Compound & Space group & System & Functional & Remark & Result \\
\hline
CrB-type BNb & - & (1 0 0) surface plane, 9.8-Å-thick slab & HSE06 & doubtful: it includes the strain energy of another functional's geometry & surface energy 4.24 J/m² \\
ordered Mg₀.₇₅Zn₀.₂₅O & No. 215 & neutral V_Zn, calculated in a cell of 32 atoms & r2SCAN & - & theoretical widest gap near the Fermi level 3.106 eV; theoretical gap between filled and empty levels 0.000 eV \\